With r2SCAN+rVV10, we obtain for the reaction SiMe3(NMe2) → C5H14NSi* + H* (by C-H scission; SiMe3(NMe2) = (dimethylamino)trimethylsilane) on bare Cu(111) (0.88 nm² cell) a C-H distance at the transition state (a bond that the reaction breaks) of 2.10 Å, a lower bound on the transition state's imaginary frequency of 46 cm-1 and a zero-point correction to the transition-state energy (relative to the separated reactants) of -0.15 eV.